orthorhombic CaHfO3 (space group Pnma); the Bethe-Salpeter equation for an X-ray absorption spectrum (on r2SCAN's bands) (remark: at one of O's 2 sites); BSE absorption cross-section at the first O K-edge peak 2.45 Mb
Sr3Nb2O8 (space group R-3); the Bethe-Salpeter equation for an X-ray absorption spectrum (on r2SCAN's bands); BSE absorption cross-section at the first O K-edge peak 2.53 Mb
La3AlO6 (space group Cmc21); the Bethe-Salpeter equation for an X-ray absorption spectrum (on r2SCAN's bands) (remark: at one of O's 4 sites); BSE absorption cross-section at the first O K-edge peak 1.81 Mb
monoclinic CoGaLa2O6 (space group C2/m); the Bethe-Salpeter equation for an X-ray absorption spectrum (on r2SCAN's bands) (remark: at one of O's 2 sites); BSE absorption cross-section at the first O K-edge peak 0.91 Mb
triclinic Al4O8Si (space group P-1), element: O, site: O13; the Bethe-Salpeter equation for an X-ray absorption spectrum (on r2SCAN's bands) (remark: at one of O's 24 sites); BSE absorption cross-section at the first O K-edge peak 1.98 Mb
monoclinic BaO6Sr5 (space group C2/m); the Bethe-Salpeter equation for an X-ray absorption spectrum (on r2SCAN's bands); BSE absorption cross-section at the first O K-edge peak 2.18 Mb
jeppeite (K2O13Ti6) (space group C2/m); the Bethe-Salpeter equation for an X-ray absorption spectrum (on r2SCAN's bands) (remark: at one of O's 7 sites); BSE absorption cross-section at the first O K-edge peak 2.51 Mb
orthorhombic O6Pt3Sr (space group Cmmm); the Bethe-Salpeter equation for an X-ray absorption spectrum (on r2SCAN's bands) (remark: at one of O's 2 sites); BSE absorption cross-section at the first O K-edge peak 2.41 Mb
Ruddlesden–Popper Sr3Ti2O7 (space group I4/mmm), element: O, site: O1; the Bethe-Salpeter equation for an X-ray absorption spectrum (on r2SCAN's bands) (remark: at one of O's 3 sites); BSE absorption cross-section at the first O K-edge peak 1.85 Mb
trigonal INaNiO6 (space group P312); the Bethe-Salpeter equation for an X-ray absorption spectrum (on r2SCAN's bands); BSE absorption cross-section at the first O K-edge peak 1.91 Mb
monoclinic La2MgNiO6 (space group C2/m); the Bethe-Salpeter equation for an X-ray absorption spectrum (on r2SCAN's bands) (remark: at one of O's 2 sites); BSE absorption cross-section at the first O K-edge peak 1.72 Mb
orthorhombic CeO7Pa2 (space group Immm); the Bethe-Salpeter equation for an X-ray absorption spectrum (on r2SCAN's bands) (remark: at one of O's 3 sites); BSE absorption cross-section at the first O K-edge peak 1.77 Mb
tetragonal OTeZr (space group P4/nmm); the Bethe-Salpeter equation for an X-ray absorption spectrum (on r2SCAN's bands); BSE absorption cross-section at the first O K-edge peak 1.17 Mb
stetindite (CeO4Si); the Bethe-Salpeter equation for an X-ray absorption spectrum (on r2SCAN's bands); BSE absorption cross-section at the first O K-edge peak 1.07 Mb
monoclinic GaLiO8W2 (space group P2/c); the Bethe-Salpeter equation for an X-ray absorption spectrum (on r2SCAN's bands); BSE absorption cross-section at the first O K-edge peak 3.81 Mb
BaBPO5 (space group P3221); the Bethe-Salpeter equation for an X-ray absorption spectrum (on r2SCAN's bands); BSE absorption cross-section at the first O K-edge peak 2.30 Mb
rutile TiO2 (space group P42/mnm); the Bethe-Salpeter equation for an X-ray absorption spectrum (on r2SCAN's bands); BSE absorption cross-section at the first O K-edge peak 2.03 Mb
orthorhombic AgNa3O2 (space group Ibam); the Bethe-Salpeter equation for an X-ray absorption spectrum (on r2SCAN's bands); BSE absorption cross-section at the first O K-edge peak 1.67 Mb
Ho2O2(CN2) (space group P-3m1); the Bethe-Salpeter equation for an X-ray absorption spectrum (on r2SCAN's bands); BSE absorption cross-section at the first O K-edge peak 2.04 Mb